Simulation summary

With MS-B86bl, we obtain for the (10-10) surface of Zr6Al2P (P-62m) (19.5 Å film) a density of states within about 0.2 eV of the Fermi level of 0.900 states/eV per atom.
With r2SCAN+D4, we obtain for the (100) surface of AgGa2AsSe2 (I-4m2) (8.0 Å film) an electron affinity of 4.50 eV.
Calculations on a neutral tantalum-on-scandium antisite defect (Ta$_\text{Sc}$) in Fe$_4$ScTa (F$\bar{4}$3m) (relative to the pure elements, supercell of 24 atoms) with HSE06 (remark: doubtful: it includes the strain energy of another functional's geometry) yield a formation energy of 0.25 eV.
Calculations on Sr substituting for La (next to 3 S and 3 Se) in La8AsSe4S3 (R-3m) (1 in 16) with r2SCAN+SOC (remark: doubtful: it includes the strain energy of another functional's geometry) yield a substitution energy of 0.11 eV.